VNbAs₂Cl₂ (space group P2/m); DFT-r2SCAN (remark: doubtful: the average over energy may be far from the value at the Fermi level itself, and can even change the other way); N(E) within ~0.4 eV of EF 0.336 states/eV per atom
FeNiP (space group Pm), +1% biaxial strain in the (010) plane; DFT-PBE; magnetic moment per atom 0.38 μB per atom